DFT results

AlB2-type zirconium diboride by PET-OMAD-S (machine-learned potential) (remark: without LO-TO splitting) → top optical phonon 740 cm-1
GeSi5C5Sn [P3m1] by TPSS → density of states within about 0.4 eV of the Fermi level 0.142 states/eV per atom